Simulation summary

BaNi2Ge2 (Pnma)
functional: DFT (r2SCAN)
mass density: 6.46 g/cc
formation energy with respect to competing phases: -34 meV/atom
cohesive energy Ec: 4.33 eV atom⁻¹
electronic density of states at the Fermi level N(EF): 0.36 per eV per atom